DFT results

Q: What does r²SCAN give for an O atom (bonded to 3 In and 1 Zn at 1.93 to 2.33 Å) in reduced-density amorphous InGaZnO4 (ρ = 4.75 g cm⁻³) (pristine, quenched model 5) (remark: such values missed their lab check; a learned potential made the glass)?
A: The ¹⁷O QCC (C_Q) is 1.27 MHz and the quadrupolar asymmetry is 0.66.

Q: What does r²SCAN+rVV10 give for a freestanding Ga2O3 membrane with (001) faces and 6 cation layers, taken from the β polymorph (C2/m) (planes indexed in a 12.2 × 3.0 × 5.8 Å lattice, (2×1) surface mesh, loading of 2 HCl/37 Å² on each face) (remark: not checked against measurements; sensitive to the arrangement of H; the k-mesh can miss a band edge)?
A: The mean IE of the two faces is 6.73 eV, the average electron affinity (EA) of the top and bottom surfaces is 4.86 eV and the calculated VBM–CBM gap (counting any surface states) is 1.87 eV.